DFT results

When a wurtzite Al0.67Sc0.33N(0001) film sandwiched between two Pt(111) electrodes under short-circuit boundary conditions (8 cation planes thick, ordered alloy with zigzag chains of the rarer cation, fcc Pt strained to fit the film, abrupt single-domain model, with Ta in place of the metal of the electrode's first plane at its top interface, polarized toward the top interface, planes counted from the interface that the polarization points away from) is calculated with r2SCAN+rVV10 (remark: not checked against measurements; an electrode reconstructed), the out-of-plane polar off-centering of cations relative to anions in cation plane 7 is 0.50 Å and the out-of-plane polar off-centering of cations relative to anions in cation plane 8 is 0.54 Å.